Simulation summary

| compound | case | theory | result |
|---|---|---|---|
| an isolated pair of neutral Br and Ba atoms | lowest electronic state found, spin-unrestricted | scalar-relativistic r2SCAN | expectation value of the S² operator with the atoms 0.3 Å apart 0.76; expectation value of the S² operator with the atoms 0.35 Å apart 0.75; expectation value of the S² operator with the atoms 0.4 Å apart 0.76; expectation value of the S² operator with the atoms 0.45 Å apart 0.75; expectation value of the S² operator with the atoms 0.5 Å apart 0.75; expectation value of the S² operator with the atoms 0.6 Å apart 8.76 |
| an isolated pair of neutral P and Au atoms | lowest electronic state found, spin-unrestricted | scalar-relativistic r2SCAN | expectation value of the S² operator with the atoms 1.2 Å apart 2.01; expectation value of the S² operator with the atoms 1.3 Å apart 2.01; expectation value of the S² operator with the atoms 1.4 Å apart 2.01; expectation value of the S² operator with the atoms 1.5 Å apart 2.02; expectation value of the S² operator with the atoms 1.6 Å apart 2.02; expectation value of the S² operator with the atoms 1.8 Å apart 2.02 |